Formula & Symmetry & Method & Volume [Å³ per atom] \\
\hline
K2P4S7 & C2/c & r2SCAN meta-GGA & 25.6 \\